Computed values

- V_As–S complex near the Al2O3/cation-terminated In0.5Ga0.5As(001) interface, 2.0 Å into In0.5Ga0.5As from interface 1 (cation-terminated top (001) face of In0.5Ga0.5As, in contact with Al2O3): TASK (remark: one site in one model; shallow levels aren't counted) stable charge state across the In0.5Ga0.5As band gap 1 e